Simulation summary

CaAuBiSe3 in P21/m, (100) surface, 15.1 Å film by DFT-LDA (remark: doubtful: it includes the strain energy of another functional's geometry) -> specific surface energy 0.57 J m-2
ordered MoS1.5Se0.5 in R3m, neutral V_Se defect (site 1 of 2), 36-site supercell, all Δμ = 0 relative to the elemental phases by r2SCAN-L (remark: doubtful: it includes the strain energy of another functional's geometry) -> formation energy E_f 2.34 eV
Cs2RuCl5Br in I4mm by DFT (PBEsol) -> density of states within about 0.4 eV of the Fermi energy 0.456 states/eV per atom, spin polarization P close to the Fermi level -92.00 %, max. atomic spin moment ms 1.216 μ_B
Cu2S2SnTe in Cc by r2SCAN meta-GGA -> mixing energy relative to Cu2SnS3 and Cu2SnTe3 in the Cc structure 20.34 meV/atom
As5BGa4 in I-4, Bi_As defect (next to 4 Ga), substitution level 1/15 by HSE06 hybrid DFT -> theoretical largest Eg near the Fermi energy 1.572 eV, theoretical HOMO-LUMO gap 1.572 eV
chalcopyrite copper aluminum disulfide, Pt_Cu defect, substitution level 1/8 by DFT (PBEsol) -> net spin magnetization integrated over the cell 1 μ_B, max. atomic spin moment ms 0.385 μ_B
MoTa5W6 (001) surface in Immm, 6.8 Å thick film by r2SCAN meta-GGA -> density of states within about 0.2 eV of the Fermi energy 0.929 states/eV per atom
AuGa3Sc2 in P3m1 by DFT (PBEsol) -> volume per atom 17.8 Å^3/atom
Cs3AuGe4 in Pmmn, (001) surface, 12.2 Å film by vdW-DF3-opt1 -> ionization potential 3.03 eV
Al3Au2HfPtZr2 in Amm2, Ag_Au defect, Ag doping level: 25% by r2SCAN+SOC -> density of states within about 0.4 eV of the Fermi energy 0.387 states/eV per atom
HfZrV4 in F-43m, Ti substituting for Hf, 1 in 4 by PET-OMAD-S (machine-learned potential) -> substitutional energy 0.09 eV
Ge11Sn in C2, Sb_Ge defect (site 4 of 6), substitution level 1/22 by HSE06 hybrid DFT (remark: doubtful: it includes the strain energy of another functional's geometry) -> substitutional energy 0.56 eV
CoMn3 (0001) surface in P63/mmc, 5.8 Å thick film by MEAM (force field) -> specific surface energy 1.47 J m-2
Co6BSn2 in Fm-3m, (111) surface, 12.9 Å film by HSE06 hybrid DFT -> theoretical E_gap 0.00 eV
rhombohedral LaAlO3 in R-3c, Ta substituting for La, 1 in 8 by r2SCAN meta-GGA -> net spin magnetization integrated over the cell 2 μ_B, max. atomic spin moment ms 0.899 μ_B
Au6Ba2Sr (10-10) surface in P6/mmm, 21.4 Å thick film by HSE06 hybrid DFT -> theoretical E_gap 0.00 eV
GaPtU in P-62m by PBEsol+SOC -> density of states within about 0.4 eV of the Fermi energy 1.688 states/eV per atom, max. atomic spin moment ms 1.583 μ_B, maximum absolute m_orb over all atomic sites 1.943 μ_B
CaPRh in I41md by r2SCAN meta-GGA -> unit cell dimension a 4.148 angstrom, cell length c 13.29 angstrom, theoretical density 5.055 g/cm^3, average nearest-neighbour interatomic distance 2.518 angstrom, minimum interatomic distance 2.277 angstrom
KO6ScTi2 in C2/c, Ca_Sc defect, substitution level 1/4 by r2SCAN0 -> theoretical HOMO-LUMO gap 3.040 eV, net spin magnetization integrated over the cell 1 μ_B, max. atomic spin moment ms 0.488 μ_B
CaCu2SiS4 in I-42m, neutral Si vacancy, 32-atom cell, from the pure elements by DFT (PBEsol) (remark: doubtful) -> formation energy E_f 4.65 eV
BiPtS in P213 by r2SCAN+SOC -> density of states within about 0.4 eV of the Fermi energy 0.438 states/eV per atom
NaH in Fm-3m, (001) surface, 14.3 Å film by r2SCAN+D3(BJ) -> ionization potential 4.42 eV
FeLaMnSi2 (100) surface in I-4m2, 5.9 Å thick film by r2SCAN meta-GGA -> theoretical E_gap 0.00 eV
Ba2LaRuO6 in R-3, Ti substituting for La, 1 in 4 by HSE06 hybrid DFT (remark: not the ground state; doubtful: it includes the strain energy of another functional's geometry) -> substitutional energy 0.92 eV
CaCuMg in Pbcm by DFT (PBEsol) -> unit cell dimension a 5.715 angstrom, b-axis lattice constant 7.810 angstrom, cell length c 6.004 angstrom, theoretical density 3.170 g/cm^3, average nearest-neighbour interatomic distance 2.814 angstrom, minimum interatomic distance 2.705 angstrom
BiSe2Ti in P-6m2 by PBEsol+DMFT -> largest long-lived d-shell local moment in the paramagnetic state 0.380 μ_B, largest unscreened (instantaneous) d-shell local moment 1.567 μ_B, QP mass enhancement 1.307
ordered Hf0.5Ti0.25Zr0.25O2 in I-4 by r2SCAN meta-GGA (remark: doubtful: the cell and its end members may not have kept one structure) -> mixing energy relative to Hf3ZrO8 and Ti3ZrO8 in the I-42m structure -28.79 meV/atom
YScPd2Ga2 in P-3m1 by WC (remark: doubtful: it includes the strain energy of another functional's geometry) -> formation energy from the elements -0.89 eV/atom
AgAl4Au3La2 in C222 by r2SCAN meta-GGA -> unit cell dimension a 6.279 angstrom, b-axis lattice constant 6.313 angstrom, cell length c 10.53 angstrom
D024 Pt3Ti in P63/mmc, Cd_Pt defect (site 2 of 2), Cd doping level: 2.78% by HSE06 hybrid DFT -> density of states within about 0.4 eV of the Fermi energy 0.297 states/eV per atom
Ag2MgS4Ti (100) surface in I-4, 11.3 Å thick film by HSE06 hybrid DFT -> theoretical direct band gap 2.306 eV
Cu5Rh in R32, neutral V_Cu defect (next to 9 Cu and 3 Rh), supercell of 24 atoms by SCAN+rVV10 -> density of states within about 0.4 eV of the Fermi energy 0.530 states/eV per atom